First-principles data

r2SCAN run on Cr2PtB2 in Immm (remark: not the ground state; doubtful) finished: ρ_calc = 10.59 g/cm³, average nearest-neighbor distance ⟨dNN⟩ = 1.986 Å, a = 3.138 Å, lattice parameter b = 4.655 Å, lattice parameter c = 6.887 Å, mean bond length between the Pt site and its 4 nearest neighbours = 2.159 Å
r2SCAN run on Ir4CuNi3 in P-1 finished: ρ_calc = 16.44 g/cm³, average nearest-neighbor distance ⟨dNN⟩ = 2.561 Å, a = 5.338 Å, lattice parameter b = 6.177 Å, lattice parameter c = 6.182 Å
r2SCAN run on Hf6InBi in Pm-3 finished: ρ_calc = 13.21 g/cm³, average nearest-neighbor distance ⟨dNN⟩ = 2.858 Å, a = 5.597 Å, mean bond length between the Hf site and its 14 nearest neighbours = 3.253 Å
r2SCAN run on Zr2Ag2Tl3Sn in Fmmm finished: ρ_calc = 10.82 g/cm³, average nearest-neighbor distance ⟨dNN⟩ = 3.073 Å, a = 8.434 Å, lattice parameter b = 8.944 Å, lattice parameter c = 9.191 Å, mean bond length between the Tl site and its 12 nearest neighbours = 3.133 Å
r2SCAN run on MgCo4In3 in P4/mmm finished: ρ_calc = 8.765 g/cm³, average nearest-neighbor distance ⟨dNN⟩ = 2.648 Å, a = 4.326 Å, lattice parameter c = 6.121 Å, mean bond length between the In site and its 12 nearest neighbours = 2.785 Å
PBEsol run on Mg3SnSeTe3 in R3m finished: ρ_calc = 5.237 g/cm³, average nearest-neighbor distance ⟨dNN⟩ = 2.911 Å, a = 4.183 Å, lattice parameter c = 41.01 Å, mean bond length between the Mg site and its 6 nearest neighbours = 2.929 Å
r2SCAN run on TiSn in I4/mmm finished: ρ_calc = 6.396 g/cm³, average nearest-neighbor distance ⟨dNN⟩ = 2.841 Å, a = 3.369 Å, lattice parameter c = 15.24 Å, mean bond length between the Ti site and its 13 nearest neighbours = 3.023 Å
r2SCAN run on antiperovskite Ca3SnO, under biaxial strain of -0.75% in the (110) plane finished: ρ_calc = 3.811 g/cm³, average nearest-neighbor distance ⟨dNN⟩ = 2.599 Å, shortest O nearest-neighbour distance = 2.395 Å, largest O–ligand distance in the first coordination shell = 2.408 Å, strain component in the direction normal to (110) = 0.290 %